Computed values

1. HT-LCO: SCAN calculated smallest direct gap 2.478 eV
2. In2AlN3 (space group P-3m1): GW (G0W0 from PBEsol) calculated smallest direct gap 1.970 eV
3. zinc-blende GaAs (space group F-43m), +0.75% shear strain between [110] and [001]: mBJ+SOC calculated smallest direct gap 1.326 eV [experiment: unstrained GaAs (sphalerite, F-43m): band gap 1.42 eV (298 K)]
4. LiH (lithium hydride) (space group Fm-3m), at 20 GPa: HSE06 calculated smallest direct gap 3.756 eV
5. MgZnTe2 (space group P-4m2), +1% biaxial strain in the (001) plane, other dimensions held: PBE+D3 calculated smallest direct gap 1.428 eV
6. K3Sb (potassium antimonide) (space group P63/mmc): GW (G0W0 from PBE) (remark: doubtful: differences from other cells or methods may come from unequal k-meshes, smearings or other settings) calculated smallest direct gap 0.831 eV [experiment: band gap 1.1 eV (hexagonal, n-type photocathode)]
7. wurtzite beryllium oxide, -1% biaxial strain in the (0001) plane: GW (G0W0 from PBEsol) calculated smallest direct gap 10.57 eV [experiment: unstrained BeO (P63mc): band gap 10.5 eV (300 K, average over anisotropy)]
8. antifluorite beryllium carbide, at 20 GPa: PBEsol calculated smallest direct gap 4.286 eV